DFT results

Q: What does transition-state theory on r²SCAN+rVV10 give for the reaction Ru(acac)3 → C15H20O6Ru* + H* (by C-H scission; Ru(acac)3 = tris(acetylacetonato)ruthenium) at a full inhibitor layer of aniline (bound by aniline → C6H6N* + ½ H2; 1.9 per nm²) on bare (0001) face of ruthenium (A = 1.57 nm², P = 10 Pa) (remark: not checked against measurements; assumes that the H is carried off; from a constrained structure, not a true saddle; the top may be a constrained point on the way into the layer; with estimated vibrations)?
A: The log10 of the net rate per site in s⁻¹, ignoring competing reactions (150 °C) is 2.4, the log10 of the net rate per site in s⁻¹, ignoring competing reactions (250 °C) is 1.3 and the log10 of the net rate per site in s⁻¹, ignoring competing reactions (350 °C) is 0.5.

Q: What does transition-state theory on r²SCAN+rVV10 give for the reaction Hf(NMe2)4 → HfC8H24N4(H)* (in which the surface's O-H bond parts, with what it took from the surface in brackets; Hf(NMe2)4 = tetrakis(dimethylamido)hafnium) at a full inhibitor layer of isopropanol (bound by iPrOH + OH* → C3H7O* + H2O; 5.0 per nm²), less one molecule per cell, on amorphous HfO2 with 6.7 OH per nm² (1.19 nm² cell, gas at 10 Pa) (remark: not checked against measurements; one patch of a glass that a learned potential made; the product can fall back, so it assumes a further step that takes 1 s; with estimated vibrations)?
A: The log10 of the net rate per site in s⁻¹, ignoring competing reactions (150 °C) is -24.7, the log10 of the net rate per site in s⁻¹, ignoring competing reactions (250 °C) is -24.0 and the log10 of the net rate per site in s⁻¹, ignoring competing reactions (350 °C) is -23.4.